Computed values

tetragonal zircon BiVO4 in I41/amd, Pt substituting for V, 1 in 6 / r2SCAN+rVV10 / total magnetization of the cell 1 μB / largest single-site spin moment (m_max) 0.294 μB
triclinic ZnTiO3 (zinc metatitanate) in P-1, neutral vacancy on the Zn sublattice (V(Zn)), cell size N_atoms = 30 / MGGAC / total magnetization of the cell 2.001 μB / largest single-site spin moment (m_max) 0.727 μB
hexagonal perovskite Ba5Nb4O15, Hf on the Nb site (Hf(Nb)) (3-fold site), on 1 of 4 sublattice sites / LDA / total magnetization of the cell 1 μB / largest single-site spin moment (m_max) 0.298 μB
monoclinic In6GaAlN8 in Pm, neutral N self-interstitial (N(i)), cell size N_atoms = 32 / PBEsol / total magnetization of the cell 1.041 μB / largest single-site spin moment (m_max) 0.310 μB
scheelite-type calcium molybdate, W on the Ca site (W(Ca)), on 1 of 4 sublattice sites / r2SCAN (remark: doubtful) / total magnetization of the cell 2 μB / largest single-site spin moment (m_max) 0.831 μB
triclinic BaWN3 in P1, C on the N site (C(N)) (site 6 of 6), doped with 16.7% carbon / r2SCAN+D3(BJ) / total magnetization of the cell 1 μB / largest single-site spin moment (m_max) 0.124 μB
tetragonal LiCuAl2Se4 in I-4, neutral vacancy on the Li sublattice (V(Li)), cell size N_atoms = 64 / r2SCAN (remark: doubtful: the moment doesn't fit the electron count, so bands are partly filled on this k-mesh) / total magnetization of the cell 0.751 μB / largest single-site spin moment (m_max) 0.081 μB
Na3CoO2 in P42/mnm, Mg substituting for Na (11-fold site), 1 in 24 / HLE16 / total magnetization of the cell 17 μB / largest single-site spin moment (m_max) 2.003 μB